{"compound": "monoclinic Y6BSe3S2(0 1 0) slab", "space_group": "#12", "system": "17.6 Å thick film", "method": "r²SCAN", "mean NN distance [Å]": 2.679, "slab thickness between the outermost nuclei [Å]": 16.11, "closest atom–atom distance [Å]": 2.466}
{"compound": "hexagonal yttrium gold copper silicide Y2AuCuSi2", "space_group": "#187", "method": "r²SCAN", "density of states within about 0.2 eV of the Fermi energy [states/eV per atom]": 0.412}
{"compound": "SrHOI", "space_group": "P63mc", "system": "(11-20) surface, 8.4 Å film", "method": "r2SCAN+D4", "calculated minimum vertical band gap [eV]": 4.421}
{"compound": "LaY2ScO6", "space_group": "Cm", "system": "(010) surface, 7.4 Å film", "method": "BEEF-vdW", "remark": "doubtful: it includes the strain energy of another functional's geometry", "surface energy γ [J m-2]": 1.01}
{"compound": "tetragonal calcium palladium phosphide CaPd4P2(0 0 1) slab", "space_group": "#136", "system": "3.7 Å thick film", "method": "GGA-PBEsol", "surface energy γ [J m-2]": 1.35}
{"compound": "tetragonal PuOBr(1 0 0) slab", "space_group": "#129", "system": "6.1 Å thick film", "method": "optPBE-vdW", "remark": "doubtful", "density of states within about 0.2 eV of the Fermi energy [states/eV per atom]": 1.593, "DOS spin polarization near EF [%]": 100}
{"compound": "YB4", "space_group": "P4/mbm", "system": "(101) surface, 5.2 Å film", "method": "r²SCAN", "surface energy γ [J m-2]": 2.39}
{"compound": "K2Sn3Te5", "space_group": "C2/m", "system": "(100) surface, 13.6 Å film", "method": "PBEsol+D3(BJ)", "remark": "doubtful: it includes the strain energy of another functional's geometry", "surface energy γ [J m-2]": 0.33}